{"compound": "Sn4PtCo", "space_group": "P4/mmm", "method": "DFT (r2SCAN)", "shear elastic modulus [GPa]": 39.3, "Young's modulus [GPa]": 105, "Poisson ratio (ν)": 0.34, "mass density [g/cm^3]": 9.64, "inverse volume compressibility [GPa]": 106, "universal anisotropic index": 0.08}